Calculated properties

Crystal & Symmetry & Case & Theory & Remark & Result \\
\hline
W2SeTe3 & P-3m1 & P-3m1 order with 5% unlike pairs & PBE+D3(BJ) & - & relative energy vs. the P3m1 ordering with 20% heteroatomic pairs 1.321 meV per atom \\
tetragonal CdHgS2 & P-4m2, #115 & -2% uniaxial strain along [110] & MACE-MPA-0 (machine-learned potential) & without LO-TO splitting & highest-frequency Γ mode without LO–TO splitting 258 cm⁻¹ \\
MoSeS & P-3m1 & -1.6% biaxial strain in the (0001) plane & rev-vdW-DF2 & doubtful & directional harmonic mean hole mass ⟨1/mh*⟩⁻¹ 1.153 m0 \\
W2S3Se & - & 2D form, +1.5% uniaxial strain along a shortest lattice vector & HSE06@PBE & - & computed minimum direct energy gap 2.411 eV \\
α-Si3N4 & - & -1.5% uniaxial strain along [11-20] & DFT (PBEsol) & - & average strain perpendicular to the loading direction 0.383 % \\
NiAs-type TiAs & - & - & optB86b-vdW & without LO-TO splitting & highest-frequency Γ mode without LO–TO splitting 272 cm⁻¹ \\
antifluorite K2Te & - & - & MS2 & - & computed band gap 2.66 eV \\
NaGa4 & I4/mmm & -3.6% biaxial strain in the (001) plane & MACE-MPA-0 (machine-learned potential) & - & strain energy per atom 8.884 meV per atom; mean in-plane normal stress in the tension-positive convention -2.023 GPa \\